Simulation summary

* SnSiO4 [P-421m]: PBE CBM effective mass 0.26 m_e